Simulation summary

TaNb5In2 [I4/mmm] | PET-OMAD-S (machine-learned potential) | elastic constant C44 71.65 GPa | ν_H 0.325 | longitudinal sound speed in the polycrystalline material 4.712 km s⁻¹ | transverse acoustic velocity v_T in polycrystalline form 2.402 km s⁻¹ | elastic-constant Debye temperature T_D 303.5 K
Ta₂VGeSi₅ [C2] | LDA | D(E) averaged from about 0.2 eV below to about 0.2 eV above E_F 0.418 states/eV per atom
PbZnSeTe [Cc] | r2SCAN (remark: doubtful: this method may have relaxed the cell to another structure than the given one; without LO-TO splitting) | top zone-centre optical mode 207 cm-1
niobium vanadium oxide NbVO₅ [Pmn2₁], biaxially strained by +2.4% in the (001) plane | r2SCAN | longest center-to-vertex distance in the V coordination polyhedron 1.743 Å | (001) out-of-plane strain -1.879 %